First-principles data

We ran PBEsol on Co2GeSi (P21) (-0.75% uniaxial strain along [100]) and found that its energy relative to the unstrained structure is 0.537 meV/atom and its uniaxial tensile stress (negative in compression) is -1.985 GPa. When MgZnO2 (P3m1) (-1% uniaxial strain along [0001]) is calculated with rigid-ion Morse (force field), the energy relative to the unstrained structure is 0.241 meV/atom and the uniaxial tensile stress (negative in compression) is -0.626 GPa.